Computed values

## WMoO₆ [#123]
PET-OMat-S (machine-learned potential) results
second-order elastic constant C44: 76.37 GPa

## ScTi₆Sn₆ [#191]
SevenNet-0 (machine-learned potential) results
second-order elastic constant C44: 35.66 GPa
Voigt-Reuss-Hill Poisson ratio ν_VRH: 0.370
polycrystalline P-wave velocity: 4.295 km/s
vt (polycrystal): 1.951 km/s
elastic Debye temperature θD: 237.8 K